Calculated properties

When ZnAlPS in R3m (-1% biaxial strain in the (10-10) plane) is calculated with PBEsol on HSE06 bands with spin–orbit coupling, the direction-averaged μe at 300 K is 215.7 cm² V⁻¹ s⁻¹, the average electron mobility in the strained plane at 300 K is 193.9 cm² V⁻¹ s⁻¹, the μe,⊥(300 K) along the strain-plane normal is 259.3 cm² V⁻¹ s⁻¹, the isotropically averaged hole mobility (T = 300 K) is 100.3 cm² V⁻¹ s⁻¹, the average hole mobility in the strained plane at 300 K is 118.2 cm² V⁻¹ s⁻¹ and the μh (300 K, perpendicular to the strained plane) is 64.43 cm² V⁻¹ s⁻¹. When Al1 As1 In1 P1 in P-4m2 (on the lattice of InAlPSb) is calculated with M06-SX, the calculated energy band gap is 1.2 eV.